First-principles data

Within r2SCAN+rVV10, BiPd2Sb (P-6m2) is found to have a mass density of 10.58 g/cm^3, a formation energy with respect to competing phases of 12 meV/atom, a cohesive energy of 3.92 eV/atom and a D(EF) of 0.44 per eV per atom.
Within r²SCAN, TaZrO4 (P2_1/c) is found to have a clamped-ion dielectric constant ε∞ for polaron modeling of 6.90, an ε_static (polaron model input) of 33.6 and an average energy of the polar LO modes of 67 meV.
Within r2SCAN+rVV10, Sn3AuSe2 (P-3m1) is found to have a compression modulus of 65 GPa.
Tl on the Hf site (Tl_Hf) in ordered Hf0.75Ti0.25O2 (I-42m) was studied in r2SCAN, against HSE06's band edges, where its donor CTL below the CB minimum equals 4.23 eV, its EA − EV equals 0.93 eV, its deepest defect transition level, from the nearer of the VBM and CBM equals 0.93 eV, its photon energy ħω_max at the maximum of the defect emission band equals 2.74 eV and its classical capture barrier equals 1.22 eV.
Within r²SCAN, the AlZn3AsS3 (11-20) surface (R3m) is found to have a γ_surf of 0.59 J/m2.
Within r²SCAN, the IrZrHf (0 0 1) surface (Pnma) is found to have a workfunction of 3.39 eV.
Within r²SCAN, Pt3Sb (I4/mmm) is found to have a formation energy from the elements of -0.10 eV/atom.
Within r²SCAN, the In2Pd3Sr (30-31) surface (P6/mmm) is found to have a γ_surf of 1.05 J/m2.
PtGaSn (F-43m) was studied in r2SCAN+rVV10, where its mass density equals 10.72 g/cm^3, its formation energy with respect to competing phases equals -2 meV/atom, its cohesive energy equals 4.71 eV/atom and its D(EF) equals 0.30 per eV per atom.
Cu2MgSnSe4 (copper magnesium tin selenide) (I-42m) was studied in HSE06, where its average volume per atom equals 24.3 Å3/atom.
The (010) surface of BiHg8Cd7O16 (C2/m) was studied in r²SCAN, where its γ_surf equals 0.48 J/m2.
ordered AlSb0.5P0.5 (I-42d) was studied in the study of doping limits (r2SCAN+rVV10, against HSE06's band edges), where its n-type doping limit below the CBM equals -0.56 eV and its Fermi-level limit for hole doping, measured upward from the top of the valence band equals -0.31 eV.
Within HSE06, Sr3Al3NbSi2O14 (P321) is found to have a formation energy from the elements of -3.13 eV/atom.
The neutral S vacancy (V_S) in PtEr2S (Cmcm) was studied in r²SCAN (remark: 4f moments left out), where its change in total supercell magnetisation on introducing a vacancy equals 0.00 μB.
Within RPBE, the In5Cu2Ba (1 0 3) surface (Immm) (remark: relaxed again to a volume 8% larger than its try's) is found to have a RPBE-calculated oxygen adsorption energy ΔE_O* of 0.02 eV, a RPBE adsorption energy of CO of -0.71 eV and an O adsorption energy minus CO adsorption energy (RPBE) of 0.73 eV.
Within an optimally tuned hybrid with spin-orbit coupling, ordered Ga0.2Al0.8Sb (Imm2) is found to have a theoretical electronic band gap of 1.48 eV. In experiments on Ga0.2Al0.8Sb (alloy, F-43m), the band gap is 1.49 eV (300 K, cast ingot, p-type 8.6e17 to 2.8e18 cm-3, optical).